DFT results

With LAK on r²SCAN geometries, we obtain for an O atom (bonded to 3 Ga; to 2 Ga without the defect; 3.64 Å from the defect) at interstitial H (charge -1; as a hydroxyl; nearest metals Ga at 2.5 Å, Ga at 2.6 Å, Zn at 2.6 Å, Ga at 2.8 Å and Zn at 2.9 Å) in InGaZnO₄ (amorphous, quench rate = 270 K/ps) (remark: such values missed their lab check; a learned potential made the glass; it may ionize in a larger cell; metals trap two of the electrons, and in HSE06 such forms are almost never as stable as charge +1) a ¹⁷O C_Q of 4.93 MHz.